First-principles data

compound & space group & case & theory & remark & result \\
\hline
pseudomorphic AlAs/GaAs(001) & - & As atom (bonded to 4 Ga at 2.46 Å; 9.2 Å into the GaAs from the interface) in a stack & HSE06 ΔSCF & atoms' shifts narrowly missed their lab check; one small model of the interface & As 3d binding energy shift relative to the average inside the GaAs layer 0.00 eV \\
tantalum at the Σ5 (310)[001] symmetric tilt grain boundary in fcc rhodium & - & on a Rh site at a distance of 2.9 Å from the grain boundary plane, 1 solute atom per 0.91 nm² of boundary & r²SCAN & this method missed its lab check & solute binding energy relative to a substitutional site in bulk Rh, negative if bound 0.04 eV \\
SiF$_4$ adsorbed on hydroxylated α-quartz SiO$_2$(0001) with 9.7 geminal OH groups per nm² & - & 0.70 intact molecules per nm² & r2SCAN+rVV10 & - & total Bader charge summed over the adsorbate atoms, net of nuclear charge -0.02 e; ΔE$_{vac}$ on adsorption 0.04 eV \\
gas-phase ion-pair formation e⁻ + Al(vinyl)Cl2 → AlCl2⁻ + C2H3⁺ + e⁻ & - & - & PBE0-D3(BJ)//ωB97X-D3(BJ) & not checked against measurements & thermochemical threshold at 0 K 10.24 eV \\
Cu (111), bare & - & reaction benzotriazole → C6H4N3* + H* (by C-H scission), in-plane cell area 0.88 nm² & RPBE//r2SCAN+rVV10 & r2SCAN+rVV10 missed its lab check on barriers & activation barrier from the adsorbed state 1.16 eV; transition-state energy referenced to the reactants at infinite separation 1.63 eV \\
Ru at the coincidence interface of Mo(001) with TiN(001) & - & one solute atom per 0.79 nm², matched at 8:9 surface cells, rotated by 45°, TiN strained by -0.7% and -0.7% & r²SCAN & this method missed its lab check; an idealized interface, with no sites tried inside the TiN & change in Griffith work of interfacial separation per solute atom (Rice-Wang, negative if embrittling), solute on the TiN fracture surface 4.36 eV; change in work of separation per unit area, solute on the TiN fracture surface 0.88 J/m² \\
non-crystalline In–Ga–Zn oxide with [In]:[Ga]:[Zn] = 2:1:1 & - & In atom (bonded to 5 O; 3.95 Å from the defect) at an O vacancy holding two H (charge 0; as two H on metals; the missing O was bonded to 2 Ga and 1 Zn; nearest metals Ga at 1.9 Å, Zn at 1.9 Å, Ga at 2.2 Å, Ga at 2.8 Å and In at 3.6 Å) & r²SCAN & such values missed their lab check, which had only other elements; a learned potential made the glass; includes a lasting rearrangement of the glass & ¹¹⁵In quadrupolar coupling constant C_Q 138 MHz; electric field gradient asymmetry parameter 0.70 \\
titanium & P6$_3$/mmc & carbon interstitial at the I$_2$ intrinsic stacking fault on the (0001) plane & RPBE on r2SCAN geometries & not checked against measurements; may be too low, as whole planes slid & minimum segregation energy over the fault sites (E$_{seg}$ < 0 when bound) -0.155 eV \\
surface reaction Al(C$_2$H$_5$)$_3$I(a) → Al(C$_2$H$_5$)$_2$I(a) + C$_2$H$_5$(a) over Al-terminated TiAl(110) (γ phase) & - & - & optB88-vdW//rev-vdW-DF2 & the same calculation in rev-vdW-DF2 missed its lab check & E$_{TS}$ − E$_{IS}$, with the adsorbed reactant as initial state 0.49 eV \\
aqueous-phase ligand exchange [Ag(H$_2$O)$_5$]⁺ + C$_5$H$_7$O$_2$⁻ → [Ag(C$_5$H$_7$O$_2$)(H$_2$O)] + 4 H$_2$O & - & ligand, in any protonation state: acetylacetonate & DLPNO-CCSD(T)/CBS//B3LYP-D4 plus ωB97M-V/SMD solvation with no outer waters & the same calculation in ωB97M-V/SMD missed its lab check; the method's mean absolute error on like measurements is 9.5 log units; a structure keeps a stray imaginary mode & log10 of the association constant at 25 °C 13.0 \\
vacancy of Zr in free-standing monolayer ZrNCl (β) & - & - & HSE & such values missed their lab check & ε(+2/+1) − E$_v$ 0.60 eV; E$_c$ − ε(+2/+1) 2.29 eV; charge-state transition energy E(+2/+1) on the absolute vacuum scale -6.82 eV; ε(+1/0) − E$_v$ 1.02 eV; E$_c$ − ε(+1/0) 1.87 eV; charge-state transition energy E(+1/0) on the absolute vacuum scale -6.41 eV \\
bare Mo(110) & - & reaction Mo(CO)6 → Mo(CO)5* + CO* at a full inhibitor layer of butylphosphonic acid (bound by BuPO3H2 → PC4H10O3* + ½ H2; 5.9 per nm²), less one molecule per cell,, 1.54 nm² cell, gas at 10 Pa & transition-state theory on r2SCAN+rVV10 & not checked against measurements; from a constrained structure, not a true saddle; the reference layer relaxed to a lower form; with estimated vibrations & log10 of the first-order pre-exponential factor for reaction of the adsorbed species in s⁻¹ at 250 °C 9.0; decadic logarithm of the rate coefficient in s⁻¹ for reaction out of the adsorbed state at 250 °C -57.3 \\
elemental silver & Fm$\bar{3}$m & Ag-site Fe at the (111) ISF & r²SCAN & an electronic state is unsure & local magnetic moment on Fe in the site adjacent to the fault plane 3.16 Bohr magnetons; magnetic moment of the iron atom at a site remote from the fault plane 3.16 Bohr magnetons \\
tetragonal P42/nmc HfO$_2$ with Pb substituting 3.12% of the cation sites and charge-compensating vacancies on 1.56% of the O sites & - & fully relaxed Hf$_{31}$PbO$_{63}$ supercell, one special quasi-random structure & GGA-PBEsol & the same calculation in r2SCAN+rVV10 missed its lab check; the tetragonal cell is distorted, and is tetragonal only on average & mean static relative permittivity at constant strain 29.8; lowest eigenvalue of the clamped static dielectric tensor 24.2; ε$_2$^S (static, ε$_1$^S ≤ ε$_2$^S ≤ ε$_3$^S, principal values) 32.0; ε$_{max}$^S (static, largest principal value) 33.2 \\
Nb-doped InGaZnO$_4$ (R3m, 25% of Zn sites substituted, 3.1×10²¹ cm⁻³) & - & Ga and Zn on separate crystal planes, periodically arranged neutral dopants, cell fixed to the undoped r2SCAN one, spin-orbit interaction omitted & r²SCAN & not checked against measurements; the valence band edge is ill-defined & doping-induced shift of the lowest level of the split valence band edge (majority spin) -2.238 eV; share of the majority-spin VBM spectral weight carried by the lowest split level 8 %; shift of the second-lowest majority-spin VBM-derived level upon doping -1.090 eV; VBM spectral weight in the second lowest of its split levels (majority spin) 18 %; shift on doping of the third-lowest level into which the valence band edge splits (majority spin) -0.910 eV; spectral weight of the third-lowest level into which the valence band edge splits (majority spin) 11 % \\
monoclinic P21/c HfO$_2$ with 6.25% cation-site Fe doping and 1.56% of O sites vacant for charge compensation & - & fully relaxed Hf$_{30}$Fe$_2$O$_{63}$ supercell, one special quasi-random structure & HSE & - & mean static relative permittivity at constant strain 17.3; lowest eigenvalue of the clamped static dielectric tensor 15.0; ε$_2$^S (static, ε$_1$^S ≤ ε$_2$^S ≤ ε$_3$^S, principal values) 17.8; ε$_{max}$^S (static, largest principal value) 18.9 \\